According to DFT-HSE06, SiS2 (space group P-3c1) has a calculated least direct gap of 2.38 eV.